First-principles data

Cd3In (R-3m), (10-10) surface, 5.8 Å film by GGA-PBE → average nearest-neighbor distance 2.918 angstrom, z_max − z_min of the slab's atomic positions 5.824 angstrom, shortest interatomic distance 2.844 angstrom
Cd2ClP (#156), (11-20) surface, d_slab = 8.6 Å by GGA-PBEsol → average nearest-neighbor distance 2.489 angstrom, z_max − z_min of the slab's atomic positions 7.397 angstrom, shortest interatomic distance 2.415 angstrom
Al2Ga2InSb5 (#160), (11-20) surface, d_slab = 6.7 Å by GGA-PBE → average nearest-neighbor distance 2.707 angstrom, z_max − z_min of the slab's atomic positions 5.295 angstrom, shortest interatomic distance 2.674 angstrom
C4NbZr3 (#166), (11-20) surface, d_slab = 8.2 Å by GGA-PBE → average nearest-neighbor distance 2.212 angstrom, z_max − z_min of the slab's atomic positions 6.489 angstrom, shortest interatomic distance 2.085 angstrom
ferroelectric orthorhombic zirconium oxide, (010) surface, d_slab = 5.1 Å by GGA-PBEsol → average nearest-neighbor distance 2.006 angstrom, z_max − z_min of the slab's atomic positions 4.213 angstrom, shortest interatomic distance 1.958 angstrom
CoNi2Si6 (#164), (11-20) surface, d_slab = 3.8 Å by GGA-PBEsol → average nearest-neighbor distance 2.281 angstrom, z_max − z_min of the slab's atomic positions 2.051 angstrom, shortest interatomic distance 2.263 angstrom
N2OTi2 (#9), (010) surface, d_slab = 10.3 Å by GGA-PBE → average nearest-neighbor distance 1.885 angstrom, z_max − z_min of the slab's atomic positions 9.557 angstrom, shortest interatomic distance 1.829 angstrom
S2Sc2Se (#119), (100) surface, d_slab = 5.7 Å by LDA → average nearest-neighbor distance 2.411 angstrom, z_max − z_min of the slab's atomic positions 6.481 angstrom, shortest interatomic distance 2.225 angstrom
orthorhombic indium(II) sulfide, (010) surface, d_slab = 10.7 Å by GGA-PBEsol → average nearest-neighbor distance 2.575 angstrom, z_max − z_min of the slab's atomic positions 7.996 angstrom, shortest interatomic distance 2.534 angstrom
AlBP2 (#12), (100) surface, d_slab = 11.8 Å by GGA-PBEsol → average nearest-neighbor distance 2.006 angstrom, z_max − z_min of the slab's atomic positions 9.962 angstrom, shortest interatomic distance 1.899 angstrom
ScTaO4 (C2/c), (010) surface, 10.8 Å film by GGA-PBE → average nearest-neighbor distance 1.934 angstrom, z_max − z_min of the slab's atomic positions 10.07 angstrom, shortest interatomic distance 1.872 angstrom
GeMoSi3W (#38), (010) surface, d_slab = 6.9 Å by GGA-PBE → average nearest-neighbor distance 2.553 angstrom, z_max − z_min of the slab's atomic positions 5.125 angstrom, shortest interatomic distance 2.484 angstrom